## the aqueous oxidation of the Si-Si bond of Si(SiH3)F2-SiH3 (a cluster model of silicon) by H2SO5, 3 further explicit waters, etchant at 1 mol/L, its parts already together, multistep oxidation
ωB97M-V/C-PCM//B3LYP-D4 results
remark: this method missed its lab check; in ωB97M-V/SMD it lies below a neighboring minimum, so is no barrier from that side
first transition-state free energy with respect to infinitely separated reactants (silicon–oxygen bond formation and hydrogen transfer, 25 °C): 72.1 kJ mol⁻¹

## the aqueous cleavage of the Si-Ge bond of SiH(GeH3)2-GeH3 (a cluster model of SiGe) by HF, 3 further explicit waters, etchant at 1 mol/L, associative path
ωB97M-V/C-PCM//B3LYP-D4 results
remark: this method missed its lab check; in ωB97M-V/SMD it lies below a neighboring minimum, so is no barrier from that side
Gibbs free energy of the first transition state (Si-F bond formation and 2 H transfers) relative to the separated reactants at 25 °C: 98.3 kJ mol⁻¹
Gibbs free energy of TS3 (H transfer) relative to the separated reactants at 25 °C: 100.7 kJ mol⁻¹

## the aqueous cleavage of the Si-O bond of Si(CH2Cl)(OH)2-OSiH3 (a cluster model of a low-k film or a silane's monolayer) by acid hydrolysis with H3O⁺, 3 further explicit waters, etchant at 1 mol/L, associative path
ωB97M-V/SMD//B3LYP-D4 results
remark: this method missed its lab check; in ωB97M-V/SMD it lies below a neighboring minimum, so is no barrier from that side; probably too high, as the hydronium must stay beside the bond
first transition-state free energy with respect to infinitely separated reactants (silicon–oxygen bond formation and hydrogen transfer, 25 °C): 84.7 kJ mol⁻¹

## the aqueous cleavage of the Si-Si bond of Si(SiH3)2F-SiH3 (a cluster model of silicon) by OH⁻, 3 further explicit waters, etchant at 1 mol/L, associative path
ωB97M-V/C-PCM//B3LYP-D4 results
remark: this method missed its lab check; in ωB97M-V/SMD it lies below a neighboring minimum, so is no barrier from that side
first transition-state free energy with respect to infinitely separated reactants (silicon–oxygen bond formation and hydrogen transfer, 25 °C): 14.5 kJ mol⁻¹